First-principles data

The (20-21) surface of Zr$_{2}$Be$_{4}$H$_{3}$ [P6/mmm, no. 191] was studied in DFT-r2SCAN, where its surface energy σ equals 1.79 J/m².
Ag2BiIF4 [P4/mmm] was studied in DFT-HSE06, where its theoretical minimum direct band gap equals 2.00 eV, its bandgap calculated with spin–orbit coupling (SOC) equals 1.38 eV, its density ρ equals 7.37 g/cm3 and its E$_{compound}$ − E$_{competing}$ phases equals 27 meV per atom.